{"formula": "HfSi3O8", "sg": "P2", "case": "+1.5% biaxial strain in the (001) plane", "xc": "LDA", "mean electron effective mass [m_e]": 0.51}
{"formula": "ordered Zr0.5Ti0.5O2", "sg": "I-4m2", "case": "-1.5% uniaxial strain parallel to [001]", "xc": "PBE", "mean electron effective mass [m_e]": 0.76}
{"formula": "SrMgTe2", "sg": "P4/mmm", "xc": "r²SCAN", "mean electron effective mass [m_e]": 0.22}
{"formula": "BaPbSn2O6", "sg": "Pmm2", "xc": "PBEsol", "mean electron effective mass [m_e]": 0.23}
{"formula": "Y3Sc2GaN6", "sg": "P3m1", "xc": "PBE", "mean electron effective mass [m_e]": 0.29}
{"formula": "In2O3", "sg": "Pbcn", "xc": "r²SCAN", "mean electron effective mass [m_e]": 0.17, "experiment": "In2O3 (Ia-3): electron mass = 0.3 m_e (crystalline)"}
{"formula": "Sn3S2Se4", "sg": "R3", "xc": "RPBE+D3(BJ)", "mean electron effective mass [m_e]": 0.30}
{"formula": "ScIn2AlO6", "sg": "R3", "xc": "PBE", "mean electron effective mass [m_e]": 0.32}
{"formula": "HgZn5Te6", "sg": "Cm", "case": "-3% (100) biaxial strain, out-of-plane dimension fixed", "xc": "LDA", "mean electron effective mass [m_e]": 0.07}
{"formula": "CsRbPb2Br6", "sg": "P4/mmm", "xc": "LAK", "mean electron effective mass [m_e]": 0.25}
{"formula": "α-Zr2N2S", "case": "(11-20) biaxial strain, ε = +2.4%", "xc": "PBEsol", "mean electron effective mass [m_e]": 0.42}
{"formula": "SiSe2 (silicon diselenide)", "sg": "I-42d", "xc": "RPBE", "remark": "doubtful", "mean electron effective mass [m_e]": 0.62}
{"formula": "anatase titanium dioxide", "sg": "I41/amd", "case": "(100) biaxial strain, ε = -1%", "xc": "PBEsol", "mean electron effective mass [m_e]": 0.55, "experiment": "unstrained TiO2 (anatase, I41/amd): electron mass = 1 m_e (smallest effective mass, slightly oxygen-deficient)"}
{"formula": "ordered CsCl0.5Br0.5", "sg": "P4/mmm", "case": "(001) biaxial strain, ε = +3%", "xc": "r²SCAN", "mean electron effective mass [m_e]": 0.35}
{"formula": "MgZn2O3", "sg": "P3m1", "case": "under an applied pressure of 4 GPa", "xc": "PBE", "mean electron effective mass [m_e]": 0.22}
{"formula": "Sc2ZrHfO7", "sg": "Cmc21", "xc": "LDA", "mean electron effective mass [m_e]": 2.42}
{"formula": "MgCd3Zn2O6", "sg": "P3m1", "xc": "r²SCAN", "mean electron effective mass [m_e]": 0.16}
{"formula": "YTaO4 (yttrium tantalate)", "sg": "P4/nbm", "xc": "PBEsol", "mean electron effective mass [m_e]": 2.82}
{"formula": "YSc4InN6", "sg": "Cm", "case": "-4.5% uniaxial strain parallel to [010]", "xc": "PBEsol", "remark": "doubtful", "mean electron effective mass [m_e]": 0.34}
{"formula": "GeBiSbTe4", "case": "2D slab, in-plane εxx = εyy = -0.5%", "xc": "GLLB-SC", "mean electron effective mass [m_e]": 0.12}
{"formula": "LaScAl2O6", "sg": "R32", "xc": "LAK", "mean electron effective mass [m_e]": 2.15}
{"formula": "TiSiO4", "sg": "F-43m", "xc": "LDA", "mean electron effective mass [m_e]": 3.25}
{"formula": "HfSiO4", "sg": "C2", "xc": "PBE", "mean electron effective mass [m_e]": 0.66}
{"formula": "ordered Sr0.5Ca0.5O", "sg": "R-3m", "xc": "LDA", "remark": "doubtful: the differences between the cells may be largely numerical noise or rounding", "mean electron effective mass [m_e]": 0.53}